## eta-Mo$_{6}$Co$_{6}$C
r2SCAN meta-GGA results
logarithmic volume derivative of the magnetic moment: 1.44
bulk modulus under hydrostatic loading: 261 GPa

## potassium lithium magnesium sulfide (KLiMgS$_{2}$) [I-4m2, No. 119]
r2SCAN meta-GGA results
volume: 22.2 Å3/atom

## Rb4SiO4 [C2/c]
r2SCAN meta-GGA results
m* of holes at 6° from the normal to (100): 3.1 m₀
valence-band hole effective mass at an angle of 6° to c: 28 m₀

## Cs$_{3}$Pb$_{2}$Br$_{3}$Cl$_{4}$ [Immm, No. 71]
r2SCAN+rVV10 results
hole effective mass along the b axis: 0.21 m₀
effective mass of holes in the a direction: 0.26 m₀